Li2Ga2S3Se (space group C2) was studied in r²SCAN, where its average electron effective mass equals 0.35 mₑ. Ag2ZnGeTe4 (space group I-4) was studied in HSE06, where its average electron effective mass equals 0.09 mₑ. Within PBEsol+U, VInF3 (space group Pm-3m, #221) is found to have an average electron effective mass of 0.39 mₑ. Within r²SCAN+D3(BJ), Bi3SbSe2Te4 (space group R3m, #160) is found to have an average electron effective mass of 0.17 mₑ. Within r²SCAN, Li2InAlSe3S (space group P1) is found to have an average electron effective mass of 0.32 mₑ. Within PBEsol+D3(BJ)+SOC, RbAlS2 (space group C2/c, #15) is found to have an average electron effective mass of 0.32 mₑ. InSb3STe3Se2 (space group Cm) was studied in optB88-vdW, where its average electron effective mass equals 0.20 mₑ. CsMg4P3 (space group P4/mmm, #123) was studied in r²SCAN, where its average electron effective mass equals 0.36 mₑ. Within PBEsol, Mg5ZnS3Se3 (space group R3, #146) is found to have an average electron effective mass of 0.22 mₑ. Within r²SCAN, ordered GaP0.2Sb0.8 (space group Cm, #8) is found to have an average electron effective mass of 0.04 mₑ. Within HSE06, Ba4Tl3InAs4 (space group Cm, #8) (remark: doubtful) is found to have an average electron effective mass of 0.65 mₑ. Sr5Sb2OTe (space group P4/mmm) was studied in LDA, where its average electron effective mass equals 0.19 mₑ.